Simulation summary

With HSE06 ΔSCF on r2SCAN+rVV10 geometries, we obtain for a C atom (in C8H23HfN4; bonded to 3 H and C; one of 2 alike) of the adsorbed product of the step O-Hf(NEtMe)3* + Me2NNH2 → O-Hf(NEtMe)2(NHNMe2)* + HNEtMe (earlier: Hf(NEtMe)4 binds at O-H and loses NEtMe as HNEtMe) on α-cristobalite SiO2 (101) with silanol number αOH = 4.9 nm⁻² (single silanols) (adsorbate coverage of 0.61 per nm²) (remark: not checked against measurements; the product may have lower forms) a C 1s binding energy shift relative to C bonded to 3 H and one C in gas-phase Hf(NEtMe)4 of -0.44 eV.